Simulation summary

optPBE-vdW run on Sn₂ZrS₃Se₃ (P3m1), at a pressure of 2 GPa finished: calculated smallest direct gap = 0.864 eV
sX-LDA run on Ag₂HPS₄ (P1) finished: calculated smallest direct gap = 2.622 eV
B3PW91 run on MgCdO₂ (Pmmn) finished: calculated smallest direct gap = 3.415 eV
HSE run on InGaAlN3 (Cm) finished: calculated smallest direct gap = 2.444 eV
HSE run on MoSnS₄ (I4̄) finished: calculated smallest direct gap = 0.356 eV
HSE run on Cu₂ZnSnS₄ (I4̄2m), ε_[100] = +1.5%, uniaxial finished: calculated smallest direct gap = 1.222 eV, energy relative to the unstrained cell = 0.714 meV/atom, uniaxial stress, positive in tension = 0.778 GPa
HSE run on Li3GaP2O8 (C2/m) finished: calculated smallest direct gap = 6.556 eV
HSE run on SrPb₃Se₄ (Cmmm) finished: calculated smallest direct gap = 1.203 eV
HSE06+D3(BJ) run on SnPt2S4Se2 (P3m1), -3% uniaxial strain along [1-100] finished: calculated smallest direct gap = 1.426 eV, energy relative to the unstrained cell = 8.737 meV/atom, uniaxial stress, positive in tension = -4.697 GPa
mBJ run on Ba₂LaNbO₆ (C2/m), ε_[100] = +1%, uniaxial finished: calculated smallest direct gap = 4.153 eV
HSE run on InGa₄As₅ (R3m) finished: calculated smallest direct gap = 0.830 eV; vs expt.: Ga0.8In0.2As (alloy, F-43m): band gap = 1.13 eV (film, 300 K, direct; epitaxial single crystal on (100) GaAs, n = 1e17-1e18 cm-3, electroreflectance)
DD-RSH-CAM run on KNa₂PO₃S (Cm), (001) biaxial strain, ε = -1% finished: calculated smallest direct gap = 7.775 eV
HSE run on KSbF₆ (R3̄) finished: calculated smallest direct gap = 7.666 eV
DD-r2SCANH run on Zn₂Al₂O₅ (Ima2) finished: calculated smallest direct gap = 5.349 eV
HSE run on Au2HgSiSSe3 (Cm) finished: calculated smallest direct gap = 1.619 eV
HSE run on MgZn₅Se₂Te₄ (P3m1) finished: calculated smallest direct gap = 1.730 eV
M06-SX run on Mg4S2SeTe (I-42m) finished: calculated smallest direct gap = 3.269 eV
GGA-PBEsol run on NaC (Immm) finished: calculated smallest direct gap = 3.392 eV
DD-RSH-CAM run on BeO (P6₃/m) finished: calculated smallest direct gap = 10.78 eV; vs expt.: BeO (P63mc): band gap = 10.5 eV
LDA run on YBS₃ (C2/m) finished: calculated smallest direct gap = 1.363 eV
HSE run on Al₅P₃Sb₂ (R3m), (101̄0) biaxial strain, ε = -3% finished: calculated smallest direct gap = 0.881 eV, energy relative to the unstrained cell = 20.93 meV/atom, mean in-plane stress, positive in tension = -4.830 GPa
HISS run on LaH₂I (R3̄m), +1.5% [112̄0]/[11̄00] shear strain finished: calculated smallest direct gap = 3.816 eV
r2SCANh run on In₅AlSb₅As (P3m1) finished: calculated smallest direct gap = 0.243 eV
evGW0@PBEsol run on CaPb₂SnTe₄ (P4/mmm) finished: calculated smallest direct gap = 0.818 eV
LDA run on BiTlSe₃ (R3m) finished: calculated smallest direct gap = 0.763 eV
GGA-PBEsol run on InAl₃As₄ (P4̄3m), +1.6% axial strain along [001] at fixed cross-section finished: calculated smallest direct gap = 1.167 eV
HSE run on CrN2 (P-6m2) finished: calculated smallest direct gap = 1.204 eV
HSE run on CO2 (Cc) finished: calculated smallest direct gap = 9.725 eV
HSE run on SrCu2O2 (I41/amd), +1.5% biaxial strain in the (001) plane, other dimensions held finished: calculated smallest direct gap = 3.329 eV; vs expt.: unstrained SrCu2O2 (I41/amd): band gap = 3.3 eV (298 K)
HISS+SOC run on KNa₂Sc₃Se₆ (Cm) finished: calculated smallest direct gap = 3.298 eV
HSE run on KCuO (Cmcm) finished: calculated smallest direct gap = 2.609 eV
HSE run on changchengite (IrBiS) finished: calculated smallest direct gap = 1.904 eV